{"formula": "GdCo5", "sg": "P6/mmm", "case": "-4.5% uniaxial strain along [0001], other dimensions held", "xc": "DFT-PBE", "average nearest-neighbor distance [Å]": 2.445, "minimum first-shell coordination distance d_min of Co [Å]": 2.364, "longest Co–neighbour distance in the first coordination sphere [Å]": 2.465}
{"formula": "CrPbO₄", "sg": "Cmmm, #65", "case": "ε_biax = +1% in the (001) plane, all other strains zero", "xc": "DFT-PBEsol", "average nearest-neighbor distance [Å]": 1.960, "minimum first-shell coordination distance d_min of Pb [Å]": 2.146, "longest Pb–neighbour distance in the first coordination sphere [Å]": 2.236}
{"formula": "W₅MoN₆", "sg": "P3m1, #156", "case": "[0001]–[1-100] shear strain: +1.12%", "xc": "DFT-PBEsol", "average nearest-neighbor distance [Å]": 1.986, "minimum first-shell coordination distance d_min of N [Å]": 1.974, "longest N–neighbour distance in the first coordination sphere [Å]": 2.073}
{"formula": "CaYbMg₄Bi₄", "sg": "C2/m, #12", "case": "lattice fixed to that of SrYbMg₄Bi₄", "xc": "DFT-PBEsol", "average nearest-neighbor distance [Å]": 2.999, "⟨dNN⟩ (Ca site, 6-fold coordination) [Å]": 3.303}
{"formula": "TiSi", "sg": "Cmmm", "case": "+2.25% biaxial strain in the (001) plane, other dimensions held", "xc": "DFT-PBEsol", "average nearest-neighbor distance [Å]": 2.651, "minimum first-shell coordination distance d_min of Ti [Å]": 2.651, "longest Ti–neighbour distance in the first coordination sphere [Å]": 2.826}
{"formula": "Au₇Ag", "sg": "Pmmm, #47", "case": "uniaxial [001] strain of +1.5%, laterally clamped", "xc": "DFT-PBEsol", "average nearest-neighbor distance [Å]": 2.888, "minimum first-shell coordination distance d_min of Ag [Å]": 2.892, "longest Ag–neighbour distance in the first coordination sphere [Å]": 2.894}
{"formula": "Y2Al3N5", "sg": "R-3m", "case": "on the lattice of Y2Sc3N5", "xc": "DFT-PBEsol", "average nearest-neighbor distance [Å]": 2.277, "⟨dNN⟩ (Al site, 6-fold coordination) [Å]": 2.246}
{"formula": "ZrReS₄", "sg": "P-6m2, #187", "case": "lattice fixed to that of MoReS₄", "xc": "PBE+D3(BJ)", "average nearest-neighbor distance [Å]": 2.443, "⟨dNN⟩ (Zr site, 6-fold coordination) [Å]": 2.492}
{"formula": "MoTiSe₄", "case": "two-dimensional crystal", "xc": "DFT-PBEsol", "average nearest-neighbor distance [Å]": 2.524, "out-of-plane distance between the outermost atoms [Å]": 3.274, "cell length a [Å]": 3.356, "unit-cell parameter b [Å]": 5.777, "⟨dNN⟩ (Mo site, 6-fold coordination) [Å]": 2.537}
{"formula": "Al₄TeSe₂S", "sg": "P3m1, #156", "case": "[1-100]–[11-20] shear strain: +1.5%", "xc": "PBE+D3(BJ)", "average nearest-neighbor distance [Å]": 2.467, "minimum first-shell coordination distance d_min of S [Å]": 2.371, "longest S–neighbour distance in the first coordination sphere [Å]": 2.385}
{"formula": "Pd₃In₄", "sg": "I4/mmm, #139", "case": "lattice fixed to that of Ag₃In₄", "xc": "DFT (LDA)", "average nearest-neighbor distance [Å]": 2.826, "⟨dNN⟩ (Pd site, 12-fold coordination) [Å]": 2.917}
{"formula": "PbGe₃Se₄", "sg": "Cm, #8", "case": "ε_biax = +2% in the (010) plane, all other strains zero", "xc": "DFT-PBEsol", "average nearest-neighbor distance [Å]": 2.693, "minimum first-shell coordination distance d_min of Se [Å]": 2.631, "longest Se–neighbour distance in the first coordination sphere [Å]": 3.260}
{"formula": "pyrophanite (MnTiO3)", "sg": "R-3", "case": "+3.38% shear strain between [1-100] and [11-20]", "xc": "DFT-PBE", "average nearest-neighbor distance [Å]": 1.928, "minimum first-shell coordination distance d_min of Ti [Å]": 1.883, "longest Ti–neighbour distance in the first coordination sphere [Å]": 2.134}
{"formula": "Pb3ZrTi2O9", "sg": "P4mm", "case": "+1% uniaxial strain along [001], other dimensions held", "xc": "DFT (LDA)", "average nearest-neighbor distance [Å]": 2.035, "minimum first-shell coordination distance d_min of O [Å]": 1.768, "longest O–neighbour distance in the first coordination sphere [Å]": 2.211}
{"formula": "MnFePd₆", "sg": "Fm-3m, #225", "case": "lattice fixed to that of MnFeNi₆", "xc": "DFT-PBEsol", "average nearest-neighbor distance [Å]": 2.480, "⟨dNN⟩ (Pd site, 12-fold coordination) [Å]": 2.480}
{"formula": "Sn3SeO6", "sg": "P-1", "case": "+1.6% biaxial strain in the (001) plane, other dimensions held", "xc": "rev-vdW-DF2", "average nearest-neighbor distance [Å]": 1.941, "minimum first-shell coordination distance d_min of Sn [Å]": 2.168, "longest Sn–neighbour distance in the first coordination sphere [Å]": 2.850}
{"formula": "Al2SeS", "case": "sheet, on the lattice of Ga2SeS", "xc": "DFT-PBE", "average nearest-neighbor distance [Å]": 2.414, "out-of-plane distance between the outermost atoms [Å]": 4.772, "⟨dNN⟩ (Al site, 4-fold coordination) [Å]": 2.458}
{"formula": "Ba2ZrTiO6", "sg": "Pmm2", "case": "-2.25% biaxial strain in the (001) plane, other dimensions held", "xc": "DFT-PBE", "average nearest-neighbor distance [Å]": 2.130, "minimum first-shell coordination distance d_min of O [Å]": 1.825, "longest O–neighbour distance in the first coordination sphere [Å]": 2.151}
{"formula": "Ta₃NbC₄", "sg": "Pm-3m, #221", "case": "ε_biax = +2.4% in the (001) plane, all other strains zero", "xc": "DFT-PBE", "average nearest-neighbor distance [Å]": 2.239, "minimum first-shell coordination distance d_min of Ta [Å]": 2.239, "longest Ta–neighbour distance in the first coordination sphere [Å]": 2.293}
{"formula": "Mg₅Cd₂O₇", "sg": "I4/mmm, #139", "case": "ε_biax = +3% in the (001) plane, all other strains zero", "xc": "DFT-PBE", "average nearest-neighbor distance [Å]": 2.136, "minimum first-shell coordination distance d_min of Cd [Å]": 2.300, "longest Cd–neighbour distance in the first coordination sphere [Å]": 2.353}
{"formula": "Ti2SiGe", "sg": "Pmmm", "case": "+1.5% biaxial strain in the (001) plane, other dimensions held", "xc": "DFT-PBEsol", "average nearest-neighbor distance [Å]": 2.657, "minimum first-shell coordination distance d_min of Si [Å]": 2.657, "longest Si–neighbour distance in the first coordination sphere [Å]": 2.896}
{"formula": "h-boron nitride", "sg": "P6₃/mmc, #194", "case": "ε_biax = +3% in the (0001) plane, all other strains zero", "xc": "r2SCAN+rVV10", "average nearest-neighbor distance [Å]": 1.487, "minimum first-shell coordination distance d_min of N [Å]": 1.487, "longest N–neighbour distance in the first coordination sphere [Å]": 1.487}
{"formula": "SiBr₃ (disilicon hexabromide)", "sg": "C2/m, #12", "case": "[100]–[010] shear strain: +2.25%", "xc": "r2SCAN+D3(BJ)", "average nearest-neighbor distance [Å]": 2.202, "minimum first-shell coordination distance d_min of Si [Å]": 2.201, "longest Si–neighbour distance in the first coordination sphere [Å]": 2.326}
{"formula": "Ca₂CuAsO₄", "sg": "P4/mmm, #123", "case": "lattice fixed to that of Ca₂CuSbO₄", "xc": "DFT-PBE", "average nearest-neighbor distance [Å]": 2.205, "⟨dNN⟩ (As site, 4-fold coordination) [Å]": 2.083}